First-principles data

We ran scalar-relativistic PBE0 on the C–I pair (neutral atoms, isolated) (lowest electronic state found, head-on collision, by centre-of-mass energy) (remark: not checked against measurements) and found that its distance of closest approach at 1 eV is 1.556 Å, its distance of closest approach at 3 eV is 1.491 Å, its distance of closest approach at 10 eV is 1.353 Å, its distance of closest approach at 30 eV is 1.164 Å, its distance of closest approach at 100 eV is 0.899 Å and its distance of closest approach at 300 eV is 0.655 Å. When the Co–Hg pair (neutral atoms, isolated) (lowest electronic state found, head-on collision, by centre-of-mass energy) is calculated with scalar-relativistic LDA (remark: not checked against measurements), the distance of closest approach at 1 eV is 1.976 Å, the distance of closest approach at 3 eV is 1.847 Å, the distance of closest approach at 10 eV is 1.628 Å, the distance of closest approach at 30 eV is 1.392 Å, the distance of closest approach at 100 eV is 1.120 Å and the distance of closest approach at 300 eV is 0.880 Å. When the Ti–Xe pair (neutral atoms, isolated) (lowest electronic state found, head-on collision, by centre-of-mass energy) is calculated with scalar-relativistic Hartree-Fock (remark: not checked against measurements), the distance of closest approach at 1 eV is 2.856 Å, the distance of closest approach at 3 eV is 2.327 Å, the distance of closest approach at 10 eV is 1.898 Å, the distance of closest approach at 30 eV is 1.541 Å, the distance of closest approach at 100 eV is 1.176 Å and the distance of closest approach at 300 eV is 0.887 Å. When an isolated pair of neutral Cl and Lu atoms (lowest electronic state found, head-on collision, by centre-of-mass energy) is calculated with scalar-relativistic CCSD(T) (remark: not checked against measurements; less sure, as one determinant describes the pair poorly), the distance of closest approach at 100 eV is 1.056 Å. When an isolated pair of neutral F and Ir atoms (lowest electronic state found, head-on collision, by centre-of-mass energy) is calculated with scalar-relativistic PBE0 (remark: not checked against measurements), the distance of closest approach at 1000 eV is 0.503 Å and the distance of closest approach at 3000 eV is 0.3432 Å. When an isolated pair of neutral N and Mo atoms (lowest electronic state found, head-on collision, by centre-of-mass energy) is calculated with scalar-relativistic r2SCAN (remark: not checked against measurements), the distance of closest approach at 1000 eV is 0.4194 Å and the distance of closest approach at 3000 eV is 0.272 Å. We ran scalar-relativistic CCSD(T) on an isolated pair of neutral S and Sc atoms (lowest electronic state found, head-on collision, by centre-of-mass energy) (remark: not checked against measurements; less sure, as one determinant describes the pair poorly) and found that its distance of closest approach at 10 eV is 1.435 Å. When an isolated pair of neutral V and Rh atoms (lowest electronic state found, head-on collision, by centre-of-mass energy) is calculated with scalar-relativistic MP2 (remark: not checked against measurements; less sure, as one determinant describes the pair poorly), the distance of closest approach at 1000 eV is 0.595 Å. We ran scalar-relativistic MP2 on an isolated pair of neutral P and Ag atoms (lowest electronic state found, head-on collision, by centre-of-mass energy) (remark: not checked against measurements) and found that its distance of closest approach at 1 eV is 1.779 Å, its distance of closest approach at 3 eV is 1.673 Å, its distance of closest approach at 10 eV is 1.485 Å, its distance of closest approach at 30 eV is 1.263 Å, its distance of closest approach at 100 eV is 1.008 Å and its distance of closest approach at 300 eV is 0.788 Å. We ran scalar-relativistic Hartree-Fock on the As–Tl pair (neutral atoms, isolated) (lowest electronic state found, head-on collision, by centre-of-mass energy) (remark: not checked against measurements; lacks spin-orbit coupling, which matters here) and found that its distance of closest approach at 1 eV is 2.216 Å, its distance of closest approach at 3 eV is 2.017 Å, its distance of closest approach at 10 eV is 1.740 Å, its distance of closest approach at 30 eV is 1.463 Å and its distance of closest approach at 100 eV is 1.179 Å. We ran scalar-relativistic LDA on the F–Tl pair (neutral atoms, isolated) (lowest electronic state found, head-on collision, by centre-of-mass energy) (remark: not checked against measurements; lacks spin-orbit coupling, which matters here) and found that its distance of closest approach at 1 eV is 1.505 Å, its distance of closest approach at 3 eV is 1.462 Å, its distance of closest approach at 10 eV is 1.357 Å, its distance of closest approach at 30 eV is 1.197 Å and its distance of closest approach at 100 eV is 0.962 Å. We ran scalar-relativistic Hartree-Fock on the Li–W pair (neutral atoms, isolated) (lowest electronic state found, head-on collision, by centre-of-mass energy) (remark: not checked against measurements; lacks spin-orbit coupling, which matters here) and found that its distance of closest approach at 1 eV is 2.056 Å, its distance of closest approach at 3 eV is 1.740 Å, its distance of closest approach at 10 eV is 1.350 Å, its distance of closest approach at 30 eV is 1.026 Å and its distance of closest approach at 100 eV is 0.751 Å.